We ran HSE06 on Ga3AlP4 (P-43m) and found that its total magnetic moment per atom is 0.00 μB per atom.

We ran r²SCAN on Li5Nb7S14 (C2/c) and found that its total magnetic moment per atom is 0.00 μB per atom.